Relaxed structures from a DFT study of these cases:
- Al on Ga's site with added H near the interface of amorphous SiO2 on β-Ga2O3(-201)
- Al on Ga's site near the interface of amorphous SiO2 on β-Ga2O3(-201)

They can include metastable forms and reference structures, such as a clean host or a free molecule. Learned potentials proposed many of the starting structures, and made any amorphous part.

A periodic cell (AlGa59HO156Si33, charge +3), relaxed in HSE06:
250
Lattice="10.5862 0 0 0.3246 10.5813 0 0 0 27.0751" pbc="T T T"
Ga 8.013 0.597 0.328
Ga 4.115 6.81 0.275
Ga 10.277 2.902 0.614
Ga 1.769 4.765 0.665
O 9.782 1.129 0.834
O 3.514 5.168 0.871
O 5.825 7.167 0.897
O 8.068 9.406 0.883
O 1.426 3.046 1.135
O 8.997 6.554 1.058
O 2.072 0.335 1.201
Ga 6.395 8.834 1.218
O 10.783 8.887 1.259
O 6.972 1.643 1.391
O 3.05 7.99 1.361
O 4.129 2.391 1.467
O 6.313 4.496 1.468
O 5.164 10.101 1.51
O 9.104 3.859 1.597
O 0.861 5.957 1.716
Ga 0.155 0.089 2.245
Ga 4.573 4.096 2.195
Ga 9.047 8.456 2.243
Ga 5.338 1.221 2.274
Ga 7.458 3.24 2.263
Ga 6.593 6.122 2.331
Ga 3.522 9.615 2.347
Ga 2.487 2.099 2.381
Ga 1.497 7.551 2.391
Ga 9.714 5.464 2.519
O 7.2 8.018 2.949
O 9.533 10.057 3.247
O 0.796 1.52 3.308
O 1.715 9.311 3.312
O 3.486 0.74 3.425
O 5.802 2.889 3.433
O 3 3.671 3.41
O 5.099 5.691 3.405
O 10.053 7.292 3.41
O 7.981 5.349 3.457
O 6.354 0.16 3.635
O 8.526 2.307 3.675
O 4.494 8.569 3.671
O 10.705 4.412 3.795
O 2.31 6.562 3.811
Ga 8.043 0.617 4.111
Ga 6.163 9.089 4.139
Ga 10.24 2.687 4.156
Ga 1.858 4.828 4.188
Ga 4.044 6.891 4.225
Ga 3.421 0.936 5.244
Ga 5.621 3.079 5.22
Ga 9.99 7.289 5.248
Ga 1.577 9.402 5.18
Ga 7.823 5.183 5.269
O 5.084 1.428 5.868
O 7.291 3.545 5.903
O 1.049 7.778 5.893
O 3.222 9.858 5.866
O 0.095 0.006 6.018
O 7.913 0.693 6.025
O 9.462 5.675 5.973
O 8.787 8.473 6.004
O 6.022 9.182 5.999
O 2.281 2.123 6.073
O 10.116 2.789 6.061
O 4.485 4.242 6.095
O 1.724 4.915 6.089
O 6.639 6.372 6.051
O 3.892 7.038 6.1
Ga 7.187 7.959 6.901
Ga 6.113 0.365 7.031
Ga 0.723 1.54 7.042
Ga 8.342 2.414 7.041
Ga 9.441 10.029 6.978
Ga 2.924 3.654 7.058
Ga 10.563 4.511 7.05
Ga 5.083 5.782 7.065
Ga 2.138 6.661 7.054
Ga 4.245 8.807 7.081
O 7.637 9.639 7.999
O 9.511 1.189 8.096
O 1.142 3.299 8.125
O 3.338 5.432 8.125
O 0.6 6.038 8.134
O 5.509 7.573 8.07
O 2.723 8.198 8.136
O 4.916 10.337 8.127
O 6.787 1.825 8.167
O 9.004 3.924 8.153
O 1.706 0.491 8.33
O 10.409 8.947 8.284
O 3.916 2.617 8.363
O 6.109 4.736 8.35
O 8.239 6.839 8.406
Ga 10.066 7.249 8.807
Ga 1.526 9.396 8.832
Ga 3.394 0.937 8.896
Ga 5.607 3.047 8.877
Ga 7.806 5.024 8.902
H 7.748 7.348 9.164
Ga 7.534 9.803 9.794
Ga 9.363 1.365 9.948
Ga 5.321 7.706 9.902
Ga 1.028 3.401 9.97
Ga 3.209 5.538 9.959
O 7.157 7.992 10.277
O 9.182 10.247 10.444
O 4.886 6.042 10.55
O 0.446 1.779 10.584
O 2.681 3.901 10.597
O 3.207 1.118 10.741
O 9.821 7.26 10.669
O 1.325 9.396 10.694
O 5.6 3.242 10.755
O 7.695 5.272 10.77
O 2.097 6.775 10.788
O 4.299 8.915 10.76
O 10.447 4.567 10.882
O 8.221 2.464 10.968
O 6.22 0.099 11.074
Al 8.168 7.005 11.52
Ga 10.232 9.181 11.649
Ga 5.816 4.892 11.748
Ga 0.566 6.161 11.673
Ga 2.721 8.391 11.682
Ga 8.894 4.008 11.826
Ga 1.473 0.73 11.883
Ga 6.547 1.993 11.933
Ga 3.603 2.829 11.942
Ga 4.599 10.528 11.942
O 6.557 6.686 12.518
O 8.552 8.57 12.463
O 10.399 0.155 12.674
O 4.85 1.622 12.678
Ga 7.311 9.848 12.692
O 2.925 10.008 12.674
O 4.269 4.464 12.787
O 9 5.833 12.833
O 0.558 7.842 12.838
O 2 2.311 12.889
O 1.464 5.151 13.001
O 6.919 3.744 13.134
O 3.599 7.311 13.072
O 7.558 0.902 13.218
O 9.733 3.017 13.284
O 5.654 9.503 13.312
Ga 9.29 1.258 13.562
Ga 3.131 5.64 13.596
Ga 0.885 3.522 13.692
O 6.87 6.933 13.903
Ga 5.017 7.997 13.978
Si 8.412 6.26 14.296
Si 0.33 7.891 14.463
Si 6.909 3.805 14.808
O 9.415 7.352 14.921
O 0.7 9.37 14.966
O 1.355 6.836 15.085
O 7.961 5.01 15.189
O 7.483 2.439 15.448
O 0.701 4.137 15.399
O 9.313 0.614 15.484
O 5.449 4.082 15.462
O 3.065 5.226 15.577
O 4.731 7.294 15.561
Si 1.396 5.462 15.944
Si 0.5 10.49 16.11
O 1.21 1.139 16.275
Si 8.056 1.289 16.415
O 3.193 2.881 16.378
Si 4.127 4.186 16.388
O 6.919 0.286 16.92
Si 4.808 8.088 16.936
O 3.874 9.424 16.893
O 6.371 8.488 17.158
Si 2.139 2.058 17.298
O 0.871 5.841 17.383
O 0.383 9.663 17.455
O 8.92 1.794 17.646
O 4.422 4.678 17.887
Si 6.756 9.774 18.061
O 3.114 1.16 18.186
O 8.062 4.143 18.214
O 4.221 7.222 18.161
O 1.284 2.97 18.314
Si 3.794 10.197 18.336
O 6.449 6.121 18.815
Si 10.74 6.266 18.785
O 9.122 6.414 18.752
O 5.355 10.131 18.843
Si 8.459 2.733 18.883
Si 4.85 5.924 18.884
Si 0.931 9.264 18.948
Si 7.871 5.458 19.148
O 7.975 9.478 19.067
O 2.504 9.59 19.121
O 0.761 7.688 19.189
O 7.121 2.116 19.543
Si 0.642 3.462 19.744
O 9.739 2.834 19.846
O 0.557 5.077 19.776
O 10.49 10.1 19.873
Si 8.962 9.751 20.338
O 4.297 5.827 20.38
O 7.848 4.959 20.674
O 1.46 3.045 21.038
Si 6.916 1.53 21.059
O 8.023 0.378 21.179
O 5.429 0.935 21.221
O 9.117 8.487 21.324
O 3.303 10.289 21.723
Si 4.38 5.559 22.001
O 7.32 2.71 22.069
Si 7.275 4.324 22.062
Si 4.131 0.808 22.179
O 5.715 4.684 22.229
O 3.519 2.276 22.298
Si 2.322 3.328 22.378
O 3.011 4.786 22.394
O 0.905 8.764 22.532
Si 9.854 8.597 22.776
Si 2.17 9.767 22.825
O 4.524 6.871 22.936
O 8.261 4.88 23.198
O 1.185 0.562 23.318
O 9.287 9.938 23.497
O 9.368 7.282 23.58
O 4.648 0.418 23.653
O 1.388 3.096 23.703
O 3.084 9.18 24.015
Si 8.278 6.197 24.133
O 6.756 6.665 24.227
Si 0.872 1.714 24.376
Si 5.232 7.15 24.401
O 9.88 1.581 24.703
Si 4.417 9.877 24.651
O 5.497 8.715 24.785
Si 8.977 0.212 24.86
O 7.653 0.684 25.625
O 8.7 5.794 25.624
O 4.3 6.568 25.571
O 1.598 1.448 25.82
O 9.923 9.709 25.921
O 4.058 10.539 26.088
O 0.243 7.227 26.308
O 1.807 9.379 26.316
Si 2.235 0.192 26.632
O 10.714 4.638 26.711
Si 0.378 8.781 26.675
Si 9.79 6.045 26.754

A periodic cell (AlGa59HO156Si33, charge +2, net moment 1 μB), relaxed in HSE06:
250
Lattice="10.5862 0 0 0.3246 10.5813 0 0 0 27.0751" pbc="T T T"
Ga 7.997 0.612 0.336
Ga 4.099 6.829 0.279
Ga 10.261 2.913 0.632
Ga 1.752 4.779 0.678
O 9.77 1.137 0.835
O 3.5 5.181 0.862
O 5.811 7.183 0.899
O 8.051 9.42 0.888
O 1.417 3.052 1.128
O 8.974 6.555 1.052
O 2.065 0.341 1.198
Ga 6.378 8.849 1.25
O 10.762 8.9 1.26
O 6.952 1.659 1.393
O 3.035 8.006 1.366
O 4.115 2.404 1.476
O 6.295 4.505 1.472
O 5.146 10.119 1.518
O 9.082 3.872 1.6
O 0.84 5.977 1.714
Ga 4.555 4.111 2.206
Ga 0.14 0.099 2.256
Ga 5.323 1.236 2.293
Ga 7.44 3.251 2.279
Ga 6.576 6.132 2.335
Ga 9.03 8.477 2.257
Ga 2.472 2.112 2.39
Ga 1.485 7.563 2.403
Ga 3.509 9.629 2.365
Ga 9.693 5.479 2.528
O 7.184 8.032 2.956
O 0.779 1.537 3.306
O 1.698 9.326 3.318
O 9.518 10.072 3.256
O 3.468 0.756 3.438
O 5.786 2.9 3.444
O 2.978 3.691 3.407
O 5.079 5.705 3.402
O 10.029 7.304 3.416
O 7.959 5.357 3.462
O 6.349 0.161 3.634
O 8.518 2.309 3.673
O 4.491 8.573 3.67
O 10.694 4.418 3.784
O 2.302 6.567 3.807
Ga 8.029 0.627 4.141
Ga 10.225 2.699 4.178
Ga 1.84 4.839 4.208
Ga 4.031 6.9 4.243
Ga 6.152 9.099 4.169
Ga 5.602 3.091 5.239
Ga 1.554 9.421 5.198
Ga 3.401 0.951 5.265
Ga 7.799 5.201 5.283
Ga 9.963 7.309 5.264
O 5.074 1.432 5.866
O 7.28 3.552 5.895
O 1.033 7.786 5.878
O 3.21 9.864 5.859
O 0.071 0.025 6.027
O 7.894 0.707 6.042
O 9.445 5.684 5.964
O 8.76 8.491 6.015
O 6.009 9.193 6.017
O 2.258 2.142 6.082
O 10.096 2.807 6.073
O 4.463 4.258 6.098
O 1.698 4.928 6.097
O 6.618 6.392 6.057
O 3.875 7.048 6.107
Ga 7.169 7.97 6.941
Ga 9.42 10.043 7.01
Ga 6.092 0.383 7.062
Ga 0.702 1.558 7.07
Ga 8.316 2.437 7.067
Ga 2.903 3.671 7.083
Ga 10.536 4.53 7.074
Ga 5.064 5.796 7.088
Ga 2.11 6.676 7.067
Ga 4.227 8.82 7.099
O 7.616 9.657 8.026
O 9.494 1.212 8.108
O 1.116 3.316 8.143
O 3.305 5.438 8.122
O 0.563 6.063 8.132
O 5.488 7.586 8.082
O 2.697 8.212 8.124
O 4.889 10.357 8.122
O 6.761 1.854 8.173
O 8.973 3.953 8.158
O 1.698 0.496 8.332
O 6.106 4.742 8.347
O 10.401 8.945 8.279
O 3.905 2.623 8.365
O 8.212 6.861 8.439
Ga 3.379 0.949 8.931
Ga 5.584 3.071 8.917
Ga 10.042 7.263 8.864
Ga 1.511 9.405 8.854
Ga 7.788 5.044 8.953
H 7.724 7.362 9.217
Ga 7.525 9.806 9.837
Ga 5.292 7.712 9.929
Ga 9.345 1.382 9.973
Ga 0.998 3.417 10.004
Ga 3.159 5.55 9.966
O 7.124 8 10.307
O 9.192 10.252 10.424
O 4.848 6.03 10.5
O 0.44 1.778 10.583
O 2.661 3.903 10.599
O 9.777 7.27 10.708
O 4.257 8.945 10.727
O 1.308 9.401 10.699
O 3.206 1.135 10.761
O 5.577 3.271 10.784
O 7.673 5.285 10.808
O 2.036 6.789 10.751
O 10.404 4.569 10.908
O 8.211 2.481 10.985
O 6.223 0.135 11.088
Al 8.066 7.014 11.636
Ga 0.526 6.172 11.685
Ga 2.71 8.388 11.708
Ga 10.22 9.182 11.654
Ga 5.776 4.957 11.786
Ga 1.468 0.739 11.89
Ga 6.533 2.004 11.948
Ga 8.84 4.039 11.892
Ga 3.601 2.843 11.964
Ga 4.588 10.515 11.997
O 8.559 8.616 12.453
O 6.42 6.647 12.557
O 10.392 0.16 12.676
O 4.84 1.626 12.704
Ga 7.295 9.859 12.749
O 2.896 10.024 12.677
O 4.244 4.473 12.816
O 0.615 7.849 12.839
O 1.989 2.322 12.894
O 8.98 5.889 12.884
O 1.46 5.165 12.991
O 3.646 7.304 12.985
O 6.954 3.718 13.131
O 7.555 0.915 13.244
O 9.735 3.026 13.308
O 5.634 9.454 13.272
Ga 9.29 1.266 13.559
Ga 3.119 5.702 13.615
Ga 0.887 3.545 13.691
Ga 5.318 7.731 13.754
Si 8.479 6.341 14.4
O 7.233 7.397 14.381
Si 0.493 7.863 14.472
Si 6.967 3.794 14.803
O 1.597 6.838 15.045
O 9.687 7.219 15.032
O 0.81 9.358 14.96
O 7.985 5.01 15.168
O 0.741 4.168 15.402
O 4.734 7.259 15.393
O 9.343 0.566 15.48
O 7.552 2.428 15.45
O 5.504 4.022 15.47
O 3.129 5.158 15.614
Si 1.485 5.469 15.938
Si 0.54 10.463 16.095
O 1.226 1.126 16.275
Si 8.08 1.245 16.396
O 3.257 2.806 16.393
Si 4.185 4.118 16.392
Si 4.817 8.03 16.769
O 3.884 9.375 16.831
O 6.931 0.245 16.883
O 6.371 8.439 17.08
Si 2.176 2.011 17.297
O 0.917 5.896 17.35
O 0.41 9.629 17.438
O 8.919 1.737 17.653
O 4.483 4.597 17.903
O 4.24 7.149 18.009
Si 6.761 9.708 17.998
O 3.109 1.079 18.195
O 8.068 4.12 18.175
O 1.323 2.939 18.307
Si 3.813 10.113 18.285
Si 10.753 6.254 18.747
O 9.135 6.389 18.702
Si 4.867 5.91 18.822
O 6.468 6.117 18.806
O 5.371 10.064 18.802
Si 8.455 2.712 18.854
Si 0.949 9.229 18.93
O 7.983 9.434 19.019
Si 7.886 5.438 19.107
O 2.533 9.501 19.094
O 0.744 7.665 19.216
O 7.103 2.131 19.524
Si 0.645 3.439 19.712
O 0.565 5.051 19.724
O 9.739 2.817 19.814
O 10.505 10.077 19.848
O 4.294 5.876 20.325
Si 8.966 9.736 20.287
O 7.886 4.935 20.636
Si 6.914 1.521 21.029
O 1.431 3.037 21.032
O 8.033 0.378 21.117
O 5.439 0.9 21.216
O 9.1 8.496 21.31
O 3.294 10.275 21.709
Si 4.382 5.571 21.938
O 7.31 2.702 22.048
Si 7.282 4.32 22.017
Si 4.123 0.798 22.152
O 3.524 2.273 22.233
O 5.723 4.698 22.152
Si 2.327 3.325 22.344
O 3.02 4.781 22.334
O 0.881 8.772 22.53
Si 9.826 8.614 22.764
Si 2.154 9.765 22.811
O 4.513 6.859 22.913
O 8.247 4.885 23.169
O 1.183 0.57 23.295
O 9.268 9.959 23.489
O 4.603 0.441 23.649
O 9.33 7.301 23.569
O 1.422 3.095 23.692
O 3.061 9.177 24.006
Si 8.259 6.195 24.119
O 6.73 6.637 24.231
Si 0.889 1.717 24.365
Si 5.212 7.149 24.379
Si 4.399 9.873 24.632
O 9.896 1.588 24.697
O 5.496 8.722 24.715
Si 8.977 0.23 24.858
O 7.66 0.714 25.627
O 8.697 5.789 25.605
O 4.278 6.607 25.567
O 1.622 1.438 25.802
O 9.912 9.716 25.912
O 4.056 10.502 26.088
O 10.805 7.236 26.307
O 1.791 9.378 26.318
Si 2.235 0.182 26.634
O 10.699 4.647 26.717
Si 0.359 8.788 26.679
Si 9.77 6.049 26.753

A periodic cell (AlGa59HO156Si33, charge +1), relaxed in HSE06:
250
Lattice="10.5862 0 0 0.3246 10.5813 0 0 0 27.0751" pbc="T T T"
Ga 4.1 6.84 0.307
Ga 7.988 0.604 0.374
Ga 10.252 2.909 0.657
Ga 1.745 4.779 0.699
O 9.767 1.129 0.857
O 3.496 5.181 0.858
O 5.812 7.184 0.935
O 8.04 9.413 0.922
O 1.413 3.045 1.131
O 8.965 6.545 1.063
O 2.067 0.339 1.227
Ga 6.371 8.848 1.337
O 10.755 8.9 1.284
O 6.938 1.641 1.434
O 3.037 8.008 1.402
O 4.108 2.393 1.505
O 6.279 4.481 1.497
O 9.064 3.864 1.61
O 5.135 10.12 1.556
O 0.83 5.985 1.72
Ga 4.539 4.103 2.23
Ga 0.137 0.096 2.283
Ga 7.43 3.239 2.315
Ga 9.024 8.48 2.295
Ga 5.31 1.226 2.35
Ga 2.462 2.109 2.413
Ga 6.565 6.114 2.354
Ga 1.478 7.562 2.428
Ga 3.513 9.623 2.42
Ga 9.679 5.477 2.544
O 7.183 8.024 3.002
O 0.773 1.538 3.323
O 1.696 9.325 3.342
O 9.516 10.072 3.282
O 2.959 3.696 3.411
O 5.058 5.694 3.405
O 10.017 7.3 3.436
O 3.467 0.758 3.477
O 5.77 2.872 3.486
O 7.943 5.338 3.468
O 6.345 0.122 3.683
O 8.511 2.292 3.691
O 4.513 8.563 3.711
O 10.695 4.401 3.763
O 2.297 6.561 3.818
Ga 8.021 0.615 4.187
Ga 10.213 2.698 4.199
Ga 1.825 4.839 4.233
Ga 4.026 6.89 4.267
Ga 6.173 9.064 4.275
Ga 1.533 9.419 5.226
Ga 3.401 0.938 5.309
Ga 5.594 3.055 5.289
Ga 7.772 5.215 5.3
Ga 9.927 7.32 5.295
O 5.069 1.397 5.939
O 7.271 3.553 5.901
O 9.45 5.655 5.918
O 1.011 7.782 5.886
O 3.196 9.852 5.875
O 0.05 0.027 6.039
O 6.583 6.411 6.029
O 8.717 8.512 6.017
O 7.878 0.709 6.077
O 2.261 2.141 6.11
O 10.089 2.81 6.083
O 4.445 4.244 6.101
O 1.678 4.923 6.11
O 3.848 7.032 6.123
O 5.991 9.167 6.116
Ga 9.377 10.041 7.037
Ga 0.682 1.567 7.07
Ga 8.291 2.45 7.087
Ga 2.887 3.686 7.108
Ga 10.504 4.546 7.111
Ga 5.062 5.777 7.084
Ga 2.075 6.67 7.097
Ga 7.202 7.914 7.096
Ga 4.22 8.787 7.101
Ga 6.073 0.348 7.174
O 9.482 1.215 8.102
O 3.276 5.427 8.133
O 0.532 6.084 8.142
O 5.46 7.525 8.1
O 2.675 8.22 8.123
O 7.575 9.668 8.121
O 6.758 1.871 8.2
O 1.103 3.323 8.166
O 8.956 3.935 8.184
O 4.794 10.321 8.218
O 1.667 0.515 8.343
O 6.107 4.741 8.35
O 8.243 6.814 8.301
O 10.37 8.956 8.281
O 3.92 2.659 8.397
Ga 9.929 7.269 8.845
Ga 1.474 9.406 8.826
Ga 7.8 5.141 8.919
Ga 3.329 1.026 8.954
Ga 5.607 3.086 8.985
H 4.166 9.335 9.802
Ga 9.349 1.33 9.936
Ga 5.446 7.456 9.938
Ga 0.955 3.414 10.03
Ga 3.128 5.501 9.979
Ga 7.426 9.781 9.988
O 9.141 10.247 10.436
O 4.827 5.878 10.517
O 7.075 8.027 10.46
O 0.419 1.761 10.583
O 2.635 3.858 10.628
O 4.262 8.767 10.582
O 9.803 7.275 10.708
O 1.335 9.4 10.681
O 3.18 1.108 10.795
O 5.658 3.233 10.846
O 7.717 5.254 10.795
O 2.035 6.753 10.765
O 5.968 0.311 10.888
O 10.376 4.557 10.937
O 8.33 2.286 11.275
Al 8.038 7.006 11.628
Ga 10.217 9.161 11.606
Ga 0.503 6.156 11.688
Ga 2.63 8.325 11.779
Ga 1.505 0.697 11.877
Ga 5.775 4.899 11.882
Ga 6.46 1.84 11.968
Ga 3.545 2.837 12.045
Ga 8.79 4.134 11.982
Ga 4.708 10.54 12.101
O 8.648 8.586 12.45
O 10.407 0.152 12.629
O 6.427 6.513 12.585
O 2.989 9.971 12.626
O 4.792 1.651 12.823
O 0.749 7.872 12.823
Ga 9.157 1.399 12.946
O 1.943 2.288 12.93
O 4.206 4.437 12.875
O 8.969 5.976 12.923
O 1.446 5.153 13.008
O 3.697 7.28 12.956
O 6.989 3.714 13.174
O 5.721 9.373 13.198
O 7.512 0.723 13.326
O 9.711 3.099 13.338
Ga 7.514 9.493 13.532
Ga 3.103 5.714 13.632
Ga 0.865 3.538 13.741
Ga 5.429 7.625 13.718
Si 8.433 6.58 14.412
O 7.403 7.85 14.535
Si 0.588 7.891 14.464
Si 7.002 3.875 14.841
O 0.888 9.387 14.945
O 1.692 6.85 15.036
O 9.804 7.23 15.017
O 7.823 5.258 15.15
O 0.765 4.194 15.441
O 4.826 7.249 15.382
O 7.662 2.542 15.496
O 5.516 3.989 15.507
O 9.279 0.411 15.607
O 3.159 5.161 15.659
Si 1.52 5.497 15.958
Si 0.502 10.453 16.1
O 1.167 1.15 16.287
Si 8.112 1.269 16.387
O 3.247 2.8 16.424
Si 4.197 4.098 16.421
Si 4.863 8.034 16.756
O 3.913 9.37 16.829
O 6.873 0.342 16.873
O 6.388 8.484 17.126
Si 2.134 2.008 17.298
O 0.941 5.961 17.356
O 0.517 9.563 17.43
O 8.898 1.742 17.7
O 4.501 4.578 17.936
O 4.26 7.136 17.978
Si 6.761 9.791 17.992
O 3.044 1.055 18.198
O 8.071 4.149 18.182
O 1.307 2.945 18.328
Si 3.819 10.108 18.282
O 9.145 6.418 18.704
Si 4.877 5.914 18.819
O 6.475 6.14 18.824
Si 10.764 6.278 18.755
O 5.372 10.126 18.811
Si 8.435 2.736 18.867
Si 0.999 9.214 18.937
O 8 9.532 19.008
Si 7.897 5.467 19.11
O 2.588 9.452 19.13
O 0.755 7.666 19.284
O 7.073 2.193 19.56
Si 0.624 3.449 19.723
O 0.561 5.061 19.721
O 9.713 2.847 19.839
O 10.55 10.099 19.826
O 4.297 5.903 20.326
Si 9.004 9.8 20.264
O 7.901 4.97 20.644
O 8.106 0.454 21.105
Si 6.941 1.554 21.056
O 1.396 3.061 21.059
O 5.493 0.878 21.289
O 9.103 8.563 21.304
O 3.318 10.278 21.731
Si 4.387 5.591 21.934
Si 7.295 4.353 22.021
O 7.322 2.736 22.081
Si 4.136 0.816 22.169
O 3.537 2.294 22.163
O 5.734 4.729 22.151
Si 2.336 3.336 22.338
O 3.03 4.793 22.334
O 0.881 8.798 22.536
Si 9.822 8.661 22.761
Si 2.161 9.783 22.819
O 4.508 6.871 22.921
O 8.257 4.924 23.173
O 1.188 0.593 23.289
O 9.278 10.003 23.505
O 9.316 7.348 23.563
O 4.541 0.518 23.703
O 1.473 3.096 23.715
O 3.049 9.198 24.03
Si 8.263 6.231 24.123
O 6.729 6.655 24.247
Si 0.925 1.722 24.386
Si 5.215 7.182 24.379
Si 4.391 9.895 24.648
O 9.935 1.6 24.742
O 5.512 8.764 24.651
Si 8.997 0.25 24.89
O 8.71 5.816 25.604
O 4.29 6.674 25.587
O 7.682 0.74 25.659
O 1.671 1.422 25.809
O 9.912 9.711 25.928
O 4.073 10.461 26.134
O 0.222 7.237 26.328
O 1.789 9.377 26.347
Si 2.251 0.169 26.669
O 10.69 4.645 26.732
Si 0.356 8.789 26.705
Si 9.771 6.051 26.77
